Calculated properties

| Compound | Symmetry | Case | Method | Remark | Result |
|---|---|---|---|---|---|
| decomposition of surface-bound CH$_{3}$CH$_{2}$I to surface-bound CH$_{2}$CH$_{2}$I and H on Ru(0001) with 4.9 coadsorbed I atoms per nm² | - | cell cross-section 1.02 nm^2 | harmonic transition-state theory on optB88-vdW//rev-vdW-DF2 | the same calculation in rev-vdW-DF2 missed its lab check on clean surfaces' barriers | log10 of the forward rate constant in s⁻¹ (200 °C) 1.4; log10 of the forward rate constant in s⁻¹ (300 °C) 3.3; log10 of the forward rate constant in s⁻¹ (400 °C) 4.7; log10 of the reaction probability per collision from the gas (300 °C, if the layer doesn't block it) -7.1 |
| V_Al near the Al$_{2}$O$_{3}$/Al$_{0.25}$Ga$_{0.75}$N(0001) interface | - | 0.8 Å inside Al$_{0.25}$Ga$_{0.75}$N from its Ga-polar (0001) interface with Al$_{2}$O$_{3}$ (interface 1), bonded to 3 N and 1 O | hybrid DFT (HSE06) | one site in one model; this method missed its lab check | transition level above valence band of amorphous Al2O3 (-2/-3) 2.61 eV; transition level below conduction band of amorphous Al2O3 (-2/-3) 2.83 eV |
| gaseous NbF5(PH3) | - | name: pentafluoro(phosphine)niobium | binary-encounter-Bethe (BEB) theory on G0W0 levels//ωB97X-D3(BJ) | not checked against measurements | peak total electron-impact ionization cross section 13.9 Å²; electron energy at the peak of the ionization cross section 102 eV |
| a shorted capacitor of wurtzite Al0.67Sc0.33N (0001) between Mo(110) electrodes | - | 8 cation planes thick, ordered alloy with zigzag chains of the rarer cation, bcc Mo strained to fit the film, abrupt single-domain model, with 1 N removed and 1 O added for each outermost cation at its top interface, polarized away from the top interface | LDA on r2SCAN+rVV10 geometries | not checked against measurements | out-of-plane electric field in the film (negative if it opposes the polarization) 2.4 MV/cm |
| GaN(10$\bar{1}$0) passivated with one NH$_{2}$ group on every outermost Ga and one H atom on every outermost N | - | band of the N-H stretch of weakly hydrogen-bonded NH bonded to three Ga (one mode per cell) at the reacting site after the step N-H* + HfCl4 → N-HfCl3* + HCl, supercell cross-section 1.0 nm² | rev-vdW-DF2 | the product may have lower forms | harmonic wavenumber 3249 cm-1 |
| O dangling bond backed by one Al near the amorphous Al$_{2}$O$_{3}$/monolayer MoS$_{2}$ interface | - | 0.9 Å into the amorphous Al2O3 from interface 2, total charge 0, reaction: O-H → bare O + H on a nearby anion | RPBE | one path at one site in one model; a route with other bond changes is lower; not checked against measurements | forward barrier 3.10 eV; reverse barrier 0.20 eV |
| CCHCHC on Al/Ru-terminated RuAl(110) | - | - | rev-vdW-DF2 | - | shortest bond from adsorbate C to surface Ru 1.98 Å; shortest bond from adsorbate C to surface Al 2.15 Å; longest C-C bond length within the adsorbate 1.44 Å; C-H bond length within the adsorbate 1.09 Å |
| amorphous In-Ga-Zn oxide (In:Ga:Zn = 1:1:4) | - | Ga atom (bonded to 4 O; 2.41 Å from the defect) at interstitial H (charge +1; as a hydroxyl; nearest metals Zn at 2.4 Å, Ga at 2.4 Å, Zn at 2.6 Å, In at 2.7 Å and Ga at 3.3 Å) | DFT (r2SCAN) | such values missed their lab check; a learned potential made the glass; includes a lasting rearrangement of the glass | quadrupole coupling C_Q of ⁷¹Ga 28.0 MHz; field-gradient asymmetry η 0.17 |
| monoclinic HfO2 | P21/c | Zr on Hf's site next to interstitial H, charge 0, spin 1/2, about C1 symmetry, nucleus: Hf with 7 O at 2.05 to 2.25 Å, 3.34 Å from the atom with the most spin | DD-PBE0 on HSE06 geometries | hardly checked against measurements for such a metal; this charge is never the stable one; the isotropic part lacks core polarization | isotropic ¹⁷⁷Hf hyperfine coupling a 14.6 MHz; axial ¹⁷⁷Hf hyperfine coupling b (A∥ = a + 2b) -0.56 MHz |
| bare α-Al2O3(0001) | - | Ti atom (bonded to 4 Br, and to 3 O of the surface) of intact adsorbed TiBr4, coverage 0.73 per nm² | r2SCAN on r2SCAN+rVV10 geometries | partly dissociated, with a bond stretched by over 18%; less sure, as electrons probably drifted into a level that the hole pulls down | Bader charge of Ti (with the core hole, counting its charge) 1.73 e; adsorbate's gain of Bader electrons with the core hole (which overstates the charge transfer) 0.61 |
| Hf(CH3O)(MeCp)2(CH3) adsorbed on Si-terminated HfSi(210) (axes b < c < a) | - | - | optB88-vdW//rev-vdW-DF2 | the same calculation in rev-vdW-DF2 missed its lab check on binding energies | harmonic free energy of adsorption at 10 Pa (200 °C) -0.30 eV; harmonic free energy of adsorption at 10 Pa (300 °C) 0.05 eV; harmonic free energy of adsorption at 10 Pa (400 °C) 0.40 eV |
| N(Al)2(Ga) dangling-bond defect near the interfaces of SiO$_{2}$ with the polar faces of Al$_{0.25}$Ga$_{0.75}$N | - | 0.8 Å into the Al0.25Ga0.75N from interface 2, the N face, (000-1), of Al0.25Ga0.75N against SiO2, total charge 0, reaction: N-H + H′2 → N-H′ + HH′ | HSE06 + transition-state theory with a kT/h prefactor | one path at one site in one model; not checked against measurements | log10 of the zero-point-corrected forward rate per second (at 125 °C) -5.8; log10 of the zero-point-corrected forward rate per second (at 400 °C) 2.1; log10 of the zero-point-corrected reverse rate per second (at 125 °C) -5.8; log10 of the zero-point-corrected reverse rate per second (at 400 °C) 2.1 |
| perovskite CaTiO$_{3}$:Na,Nb (1 Na_Ca + 1 Nb_Ti per 8 f.u.) | - | single stress-free SQS, space group P1, pseudocubic axes a ≤ b ≤ c, single-domain response at 0 K and constant strain | DFT (PBEsol) | the same calculation in r2SCAN+rVV10 missed its lab check; the perovskite cell's tilts and polarity may come from its cation order; seems to include a switch that may be irreversible; the cell is polar, so this may be a frozen ferroelectric's response; r2SCAN+rVV10 overestimates undoped CaTiO3's permittivity | permittivity between fields of ±1 MV/cm (along b) 172; polarization induced by 1 MV/cm (along b, in the stiffer sense) 11.99 μC/cm²; energy density stored at 1 MV/cm (along b, in the stiffer sense) 4.67 J/cm³; polarization induced by 1 MV/cm (along b, in the softer sense) 18.22 μC/cm²; energy density stored at 1 MV/cm (along b, in the softer sense) 5.31 J/cm³ |
| amorphous InZnO_x (In/Zn = 5/1) | - | O atom (bonded to 4 In; 3.00 Å from the defect) at an O vacancy holding one H (charge -1; as H on metal; the missing O was bonded to 3 In; nearest metals In at 1.9 Å, In at 2.0 Å, In at 3.4 Å, In at 3.5 Å and Zn at 3.5 Å) | LAK on r2SCAN geometries | such values missed their lab check; a learned potential made the glass; it may ionize in a larger cell; metals trap two of the electrons, and in HSE06 such forms are almost never as stable as charge +1 | quadrupole coupling C_Q of ¹⁷O -2.40 MHz |
| InGaZnO4 | - | recoiling O atom, layered, Ga/Zn-ordered structure, axes b < a < c, bonded to 3 In and 1 Zn, 182-atom cell at 0 K, kicked about 3° off [010], 43° from pointing at a bonded neighbour, on a line that passes 0.2 Å from the O atom 3.3 Å ahead, one trajectory after a recoil of 14.3 eV | r2SCAN molecular dynamics | may be off, as a trajectory didn't conserve energy well | kinetic energy of the struck atom (at 28.71 fs) 3.52 eV; kinetic energy of the struck atom (at 42.85 fs) 0.38 eV; kinetic energy of the struck atom (at 62.14 fs) 0.20 eV; kinetic energy of the struck atom (at 92.6 fs) 0.26 eV; kinetic energy of the struck atom (at 142.03 fs) 0.32 eV; kinetic energy of the struck atom (at 208.13 fs) 0.05 eV |
| one W adatom on the Au(111) surface biaxially compressed by 1.5% | - | - | transition-state theory on PBEsol with r2SCAN+rVV10's prefactor | not checked against measurements; the adatom is metastable, as it's lower once it enters or rearranges the surface; the prefactor is assumed, and may be tenfold off | rate per path of exchange with a surface atom (25 °C) 3.3e+07 s⁻¹; rate per path of exchange with a surface atom (100 °C) 2.9e+08 s⁻¹; rate per path of exchange with a surface atom (250 °C) 3.5e+09 s⁻¹; rate per path of exchange with a surface atom (400 °C) 1.4e+10 s⁻¹ |
| uncovered (0001) face of rhenium | - | surface Re atom (bonded to 9 Re, and to N of the adsorbate; 0.1 Å above the adsorbate-free surface's top heavy atom; one of 2 alike) beside the adsorbed product of the step SiMe3(NMe2) → SiMe3* + NMe2*, areal coverage of 0.95 per square nanometer | RPBE ΔSCF on r2SCAN+rVV10 geometries | its lab check passed, but had no case like this; the product may have lower forms | core-level Re 4f7/2 binding energy (from the Fermi level, calibrated to one measured line) 40.40 eV; core-level Re 4f7/2 binding-energy shift (relative to the substrate's own line) -0.03 eV |
| amorphous SiOCN with 11 at.% H (Si$_{40}$O$_{40}$N$_{18}$C$_{10}$H$_{14}$ model) | - | reaction Si-O + H2S → Si-SH + H-O of one molecule with one Si-O bond, one scissile bond of 1.63 Å selected for a low-lying transition state, with 4 O around the target Si and 2 Si around the leaving O, whose other bond is at 144° to it | r2SCAN+rVV10 | this method missed its lab check on reaction energies; the glass is a bond-switching model | reaction energy (from the free gas and the empty glass, negative if favourable) 0.05 eV |
| glassy La$_{2}$Hf$_{2}$O$_{7}$ | - | reaction Hf-O + NH3 → Hf-NH2 + H-O of one molecule with one Hf-O bond, reaction at Hf in 6-fold O coordination, cleaving a representative 2.02 Å bond to O that is linked to 2 Hf and 1 La at 104° and 138° to the cleaved bond | r2SCAN+rVV10 | barely checked against measurements; a learned potential made the glass; other bonds change too; probably about 0.2 eV too low, to judge by coupled cluster on molecules; the search is unsure in glasses with a metal; includes the molecule's move from another atom, where it may react more easily; the attacked bond doesn't fully break | activation barrier (from the molecule's lowest state beside the bond) 1.13 eV |
| amorphous GaZnO_x (Ga/Zn = 5/1) | - | Ga atom (bonded to 5 O; 3.15 Å from the defect) at interstitial H (charge -1; as H on metal; nearest metals Ga at 1.6 Å, Ga at 1.7 Å, Ga at 2.8 Å, Ga at 3.0 Å and Ga at 3.1 Å) | HSE06 on r2SCAN geometries | such values missed their lab check; a learned potential made the glass; usually not the lowest form at this charge; the sign means little, as η is near 1 | quadrupole coupling C_Q of ⁷¹Ga 16.5 MHz |
| wurtzite AlN | P63mc | C on N's site, charge +5, C relaxed off the site, like an interstitial beside a vacancy, no free-carrier scattering, 1e20 defects/cm³, averaged over directions | r2SCAN + T-matrix and Boltzmann transport | this method missed its lab check on dopants that give free carriers; the defect's scattering is probably a little low | lattice thermal conductivity at 300 K (with only the defect's force-constant change) 97.3 W/(m K) |
| reaction Si(OH)$_{2}$F-OSiH$_{3}$ + HF + CH3COOH (aq, Si-O cleavage, SiO$_{2}$ cluster model) | - | associative route in 1 M pre-associated etchant with 3 extra explicit solvent waters | ωB97M-V/SMD//B3LYP-D4 | this method missed its lab check | Gibbs energy of the reactant complex relative to the separated reactants (25 °C) 11.9 kJ/mol |
| amorphous GaZnO_x (Ga/Zn = 1/1) | - | O atom (bonded to 2 Ga and 1 Zn; 3.51 Å from the defect) at an O vacancy with one H 2.8 Å away (charge -1; as H on metal; the missing O was bonded to 2 Ga and 1 Zn; the metals nearest to the vacant site are Ga at 1.5 Å, Zn at 1.9 Å, Ga at 2.1 Å, Zn at 3.3 Å and Ga at 3.4 Å) | LAK on r2SCAN geometries | such values missed their lab check; a learned potential made the glass; metals trap two of the electrons | quadrupole coupling C_Q of ¹⁷O 4.74 MHz |
| vacant O site near the boundary between non-crystalline Al$_{2}$O$_{3}$ and non-crystalline SiO$_{2}$ | - | distance to interface 2 = 3.2 Å, in a-Al$_{2}$O$_{3}$, Al coordination number 3 | hybrid DFT (HSE06) | one site in one model | net spin moment (charge state +1) 1 μB; shortest distance across the vacancy, Al-Al (charge state +1) 3.26 Å; largest Hirshfeld spin of one atom, on Al (charge state +1) 0.48 μB |
| NbOI$_{2}$-type monolayer NbOI$_{2}$ | - | nonpolar phase at the polar phase's lattice constants, under +1% biaxial strain | DFT (LDA) | not checked against measurements | energy relative to the polar form 1.9 meV per 8-atom cell |
| the reaction Si2H6* → SiH3SiH2* + H* on Si-terminated NbSi2(10-12) precovered with 6.5 Br per nm² | - | 1.53 nm² cell | harmonic transition-state theory on RPBE//rev-vdW-DF2 | the surface itself rearranges; an adsorbed state may be short-lived; the saddle has no imaginary mode on a rigid slab; DFT didn't follow the whole path; the reactant is unbound in this method, so this means little | log10 of the forward rate constant in s⁻¹ (200 °C) -0.6; log10 of the forward rate constant in s⁻¹ (300 °C) 1.3; log10 of the forward rate constant in s⁻¹ (400 °C) 2.6 |
| the aqueous oxidation of the Si-Ge bond of Si(GeH3)3-GeH3 (a cluster model of SiGe) by H2O2 with HF | - | 3 further explicit waters, etchant at 1 mol/L, its parts already together, one-step oxidation | r2SCAN-D4/SMD//B3LYP-D4 | this method missed its lab check | Gibbs energy of the reactant complex relative to the separated reactants (25 °C) 26.0 kJ/mol; Gibbs energy of the transition state relative to the separated reactants (Si-O forms, Ge-O forms, Si-Ge breaks, O-O breaks and 4 H transfers, 25 °C) 100.1 kJ/mol; Gibbs energy of the product complex relative to the separated reactants (25 °C) -379.4 kJ/mol |
| pristine C54 TiSi$_{2}$(001) | - | C atom (in C6H18N3Ti; bonded to 3 H and N; 5.1 Å above the adsorbate-free surface's top heavy atom; one of 5 alike) of reacted TiCp(NMe2)3 (split into C6H18N3Ti (on Si and Ti) and C5H5 (on Ti)), areal coverage of 0.64 per square nanometer | r2SCAN ΔSCF on r2SCAN+rVV10 geometries | not checked against measurements; the thin slab distorts; the surface is metastable, as it has a lower form; other products may be lower | initial-state part of the C 1s shift (relative to C bonded to 3 H and N in gaseous TiCp(NMe2)3, after adding the adsorbate-free surface's work function) 0.67 eV |
| short-circuited TaC(111)/Ga$_{0.67}$Sc$_{0.33}$N(0001)/TaC(111) capacitor with a wurtzite film and Ta-terminated electrodes | - | 8 cation planes in the film, cation-ordered with zigzag chains of the minority species, lattice mismatch taken up by straining the rock-salt TaC, sharp-interface monodomain model | r2SCAN+rVV10 | this method missed its lab check; includes any change in the interface's bonding | change in the electron barrier on polarization switching (pointing away from the electrode minus toward it) 0.81 eV; effective screening length 0.033 Å |
| CHNH(a) → CNH(a) + H(a) on the Al-terminated (100) face of NiAl | - | - | optB88-vdW//rev-vdW-DF2 | not checked against measurements | reaction energy (each species adsorbed separately) 0.52 eV |
| amorphous InZnO_x (In/Zn = 1/2) | - | O atom (neighbours Zn at 1.97 Å (which has 4 O), Zn at 1.99 Å (4 O), In at 2.11 Å (5 O), In at 2.23 Å (6 O)), defect-free, melt-quenched sample 6, broadened by 1 eV, energy scale aligned to the experimental peak of ZnO | r2SCAN with a full core hole | such values missed their lab check; a learned potential made the glass | onset of the O K-edge absorption (where the cross-section reaches 0.25 Mb) 531.85 eV; centroid of the O K-edge absorption (over 528 to 548 eV) 538.46 eV; peak energy of the O K-edge absorption (1st of 4 peaks) 533.5 eV; peak energy of the O K-edge absorption (2nd of 4 peaks) 535.1 eV; peak energy of the O K-edge absorption (3rd of 4 peaks) 537.7 eV; peak energy of the O K-edge absorption (4th of 4 peaks) 544.9 eV |
| monoclinic ZrO2 | P21/c | Nb on Zr's site next to Sc on Zr's site, charge -1, spin 1/2, about C1 symmetry, nucleus: O with 1 Nb at 2.13 Å and 3 Zr at 2.16 to 2.28 Å, 2.13 Å from the atom with the most spin | r2SCAN on HSE06 geometries | - | net spin on the atom (in its Voronoi cell) 0.021 electrons |